formula	system	method	remark	result
melt-quenched amorphous InGaZnO₄ (quench rate 3 K/ps)	O atom (bonded to 3 In and 1 Zn at 1.98 to 2.19 Å), defect-free, quenched sample 7	r2SCAN meta-GGA	such values missed their lab check; a learned potential made the glass	quadrupole coupling C_Q of ¹⁷O 1.23 MHz; field-gradient asymmetry η 0.21
reaction Mo(Cp)* + H* → Mo* + CpH* on Si-terminated tetragonal MoSi2(112)	-	rev-vdW-DF2	the saddle is only one stage's, and another may be higher; a much lower path may exist; DFT didn't follow the whole path	Mo-C distance in the transition state (breaking bond) 2.27 Å; C-H distance in the transition state (forming bond) 1.58 Å; magnitude of the transition state's imaginary frequency (rigid slab) 1014 cm-1; net Bader charge on the adsorbate in the transition state -0.58 e; zero-point correction to the forward barrier -0.14 eV
Cu (111), bare	reaction [C2H3O2]* + HfCp2Cl2 → Cl* + [C2H3O2]Hf(C5H5)2Cl* (HfCp2Cl2 = dichlorobis(cyclopentadienyl)hafnium) at a full inhibitor layer of acetic acid (bound by AcOH → C2H3O2* + ½ H2; 6.7 per nm²), less one molecule per cell,, 1.48 nm² cell, gas at 10 Pa	transition-state theory on optB88-vdW//r²SCAN+rVV10	not checked against measurements; with estimated vibrations	log10 of the net rate per site in s⁻¹, ignoring competing reactions (150 °C) -6.6; log10 of the net rate per site in s⁻¹, ignoring competing reactions (250 °C) -5.6; log10 of the net rate per site in s⁻¹, ignoring competing reactions (350 °C) -5.0
gas-phase dissociation TaF4(OiPr)⁺ → TaF4 + OiPr⁺ (rearranged)	-	ωB97M-V//ωB97X-D3(BJ)	not checked against measurements	dissociation energy at 0 K 0.08 eV
reaction Ru(PhEt)(chd)* → Ru(chd)* + PhEt* on Ru(0001) precovered with 10.1 H per nm²	1.59 nm² cell, PhEt: ethylbenzene, chd: 1,3-cyclohexadiene	r²SCAN+rVV10//rev-vdW-DF2	the same calculation in rev-vdW-DF2 missed its lab check on clean surfaces' barriers; the search may have missed a lower arrangement of the layer; the path may rise further; any barrier to entering the layer is left out; only an estimate, as no saddle converged	energy of the transition state relative to the gas-phase reactant -0.54 eV
the aqueous cleavage of the Si-Si bond of SiH2(OH)-SiH3 (a cluster model of silicon) by HF2⁻	3 further explicit waters, etchant at 1 mol/L, an alternative to the lowest path found, associative path	PBE0-D3(BJ)/SMD//B3LYP-D4	this method missed its lab check	Gibbs energy barrier at 25 °C (largest rise from the reactants or any minimum reached first) 67.8 kJ/mol
an O vacancy with added S near the interface of amorphous HfO2 on amorphous In2O3	1.0 Å into the amorphous HfO2 from interface 1	HSE06 hybrid DFT	one site in one model; a lower structure may be missing; not checked against measurements	binding energy (positive if bound) relative to a free S atom (charge +2 before and after) 2.91 eV; binding energy (positive if bound) relative to a free S atom (Fermi level at the VBM of amorphous In2O3) 5.00 eV; binding energy (positive if bound) relative to a free S atom (Fermi level at mid-gap of amorphous In2O3) 2.96 eV; binding energy (positive if bound) relative to a free S atom (Fermi level at the CBM of amorphous In2O3) 3.19 eV
gas-phase reaction TiCl3(OSiH3) → TiCl3 + OSiH3	-	a collision-limit estimate on r²SCAN-D4//PBE0-D3(BJ)	not checked against measurements	log10 of an upper bound on the high-pressure rate constant in s⁻¹ (200 °C) -32.5; log10 of an upper bound on the high-pressure rate constant in s⁻¹ (300 °C) -23.6; log10 of an upper bound on the high-pressure rate constant in s⁻¹ (400 °C) -17.3
SiH(CH₃)₂* → Si(CH₃)₂* + H* on Ni(111)	-	RPBE//rev-vdW-DF2	not checked against measurements	reaction energy (each species adsorbed separately) -0.20 eV
wurtzite gallium nitride	complex formed by the Ga vacancy and Ge incorporated on the Ga sublattice (V_{Ga}–Ge_{Ga}), charge -2, atom: N with 1 Ge at 1.79 Å and 2 Ga at 1.88 Å, 1.8 Å from the defect	r²SCAN ΔSCF	such values missed their lab check	core-level N 1s binding-energy shift (relative to the perfect crystal) -1.41 eV; initial-state part of the N 1s shift (relative to the perfect crystal) -1.52 eV; final-state (screening) part of the N 1s shift (relative to the perfect crystal) 0.11 eV
the gas-phase dissociative ionization e⁻ + Si(O)HBr → Si(O)H + Br⁺ + 2 e⁻	-	CCSD(T)//ωB97X-D3(BJ)	not checked against measurements	thermochemical threshold energy at 0 K 15.39 eV
reaction Ti(CH3CH(CH3)OH)N* → TiN* + CH3CH(CH3)OH* on N/Ti-terminated TiN(100)	-	harmonic transition-state theory on rev-vdW-DF2	this method missed its lab check on barriers	log10 of the forward rate constant in s⁻¹ (200 °C) 7.4; log10 of the forward rate constant in s⁻¹ (300 °C) 8.3; log10 of the forward rate constant in s⁻¹ (400 °C) 8.8; log10 of the backward rate constant in s⁻¹ (300 °C, per site at unit coverages) 12.0
amorphous In-Ga-Zn oxide (In:Ga:Zn = 4:2:3)	O atom (bonded to 1 In, 1 Ga and 1 Zn; 3.12 Å from the defect) at an O vacancy holding one H (charge +1; as H on metal; the missing O was bonded to 3 In and 1 Zn; nearest metals In at 2.1 Å, In at 2.3 Å, Zn at 2.3 Å, In at 2.4 Å and Zn at 3.2 Å)	LAK on r²SCAN geometries	such values missed their lab check; a learned potential made the glass	quadrupole coupling C_Q of ¹⁷O 4.98 MHz
clean NiAl(110) surface	intact adsorbed AlMe2Cl, coverage 1.08 per nm²	r²SCAN on r²SCAN+rVV10 geometries	-	work function with the adsorbate 4.96 eV
amorphous In-Ga-Zn oxide (In:Ga:Zn = 2:1:1)	O atom (neighbours Zn at 1.96 Å (which has 4 O), Zn at 1.98 Å (4 O), In at 2.25 Å (5 O), In at 2.29 Å (6 O); 2.46 Å from the defect) at interstitial H (charge -1; as H on metal; nearest metals Zn at 1.6 Å, In at 2.1 Å, Ga at 2.7 Å, Zn at 2.8 Å and In at 3.2 Å)	HSE06 ΔSCF on r²SCAN geometries	not checked against measurements; a learned potential made the glass; usually not the lowest form at this charge; without the cell's charged background, about 0.2 eV higher per unit of positive charge	core-level O 1s binding-energy shift (relative to its element's mean in the defect-free film) -0.36 eV
Ir(111) surface, no adsorbates or surface termination groups	reaction Cl* + H* → HCl (ligand's removal by adsorbed hydrogen; following HCl → Cl* + H*), 1.02 nm² cell	transition-state theory on rev-vdW-DF2//r²SCAN+rVV10	not checked against measurements; the products lie above the transition state	log10 of the rate constant of crossing the barrier in s⁻¹ (100 °C) -0.4; log10 of the rate constant of crossing the barrier in s⁻¹ (200 °C) 2.5; log10 of the rate constant of crossing the barrier in s⁻¹ (300 °C) 4.4; log10 of the rate constant of crossing the barrier in s⁻¹ (400 °C) 5.8